Within PBE, the TaNbC₂ (112̄0) surface (No. 187) (t_film = 9.2 Å) is found to have a surface energy σ of 2.43 J m⁻².

Within r2SCAN, the (100) surface of CaPd2As2 (I4/mmm) (8.6 Å film) is found to have a surface energy σ of 0.88 J m⁻².

the AgCu₂AuSn₂ (100) surface (No. 107) (t_film = 6.2 Å) was studied in PBE+D3(BJ) (remark: doubtful: it includes the strain energy of another functional's geometry), where its surface energy σ equals 1.22 J m⁻².

Within PBE, the (10-10) surface of TiCrS2 (P-3m1) (11.7 Å film) is found to have a surface energy σ of 0.62 J m⁻².